Computed values

compound, space group, system, theory, result
wurtzite-derived Mg2PN3, -, +1% biaxial strain in the (100) plane, r2SCAN, longest distance from N to its first shell of neighbours 1.698 Å; strain normal to the (100) plane -0.647 %
orthorhombic Si2CN4, Aea2, +1.2% uniaxial strain along [100], HSE06, longest distance from N to its first shell of neighbours 1.733 Å; mean transverse strain -0.220 %